DFT results

With r2SCAN meta-GGA, we obtain for Mg₇Rh₂Sn₂ (Immm) a N(EF) of 0.32 per eV per atom.
With r2SCAN meta-GGA, we obtain for Zn₇Al₆ (R3̄m) a N(EF) of 0.32 per eV per atom.